According to SevenNet-l3i5 (machine-learned potential), CoCuInSb (space group Pmn2_1, no. 31) has a ΔEf of 0.0 eV atom⁻¹.

According to GGA-PBEsol, the (11-20) surface of InGaPSb (space group P3m1) (8.4 Å film) has a computed energy band gap of 0.9 eV.

At the HSE03 level, the (11-20) surface of TiSiC2 (space group P3m1, no. 156) (6.5 Å slab) shows a computed direct band gap of 1.378 eV.

At the GGA-PBE level, Hf2SiGeO8 (space group Immm, no. 71) (remark: doubtful: the cell and its end members may not have kept one structure) shows a mixing enthalpy with respect to Cmmm HfSiO4 and Cmmm HfGeO4 of 0.468 meV per atom.

At the GGA-PBEsol level, a neutral indium vacancy defect (VIn) in PtInAl (space group I-4m2, no. 119) (24-atom supercell at +3.6% (001) epitaxial strain) shows an average outward displacement of the defect's nearest neighbors of -0.056 Å and a maximum host-atom displacement of 0.158 Å.

At the GGA-PBE level, tungsten-site chromium (CrW) in WGeSi (space group I4mm, no. 107) (site fraction 1/9) shows a lattice parameter along the a axis of 3.275 Å, a length of lattice vector c of 8.055 Å, a mean distance between the dopant and its 10 nearest neighbours of 2.647 Å and a volume change per atom of -0.995 %.

At the PBEsol0 level, the (010) surface of Mg2ZnO3 (space group Immm, no. 71) (8.6 Å slab) shows a computed energy band gap of 4.7 eV.

According to GGA-PBEsol, a neutral native indium interstitial (In_i) in CsInO2 (space group P6_3/mmc, no. 194) (simulation box of 32 atoms) has a maximum host-atom displacement of 1.182 Å.

According to HSE06@PBE, a 2D sheet of brucite-type CdH2O2 (number of layers: 1) has a computed direct band gap of 3.894 eV.

At the r²SCAN level, TaNb3N4 (space group Pmm2) shows a lattice parameter along the a axis of 2.949 Å, a length of lattice vector b of 5.758 Å, a length of lattice vector c of 5.108 Å, a density of 9.874 g/cm3, a nearest-neighbor distance averaged over all atoms of 2.221 Å and a mean N–neighbor distance (6 nearest neighbors) of 2.230 Å.

According to GGA-PBE, Ti2Nb2C3N (space group I4/mmm, no. 139) (remark: doubtful: it includes the strain energy of another functional's geometry) has a ΔEf of -0.9 eV atom⁻¹.

According to r²SCAN, silicon-site aluminum (AlSi) (next to 4 Si) in Si3C (space group P-4m2, no. 115) (dopant: Al, 8.33%) has a lattice parameter along the a axis of 3.373 Å, a length of lattice vector c of 5.180 Å, a mean distance between the dopant and its 4 nearest neighbours of 2.337 Å and a volume change per atom of 0.351 %.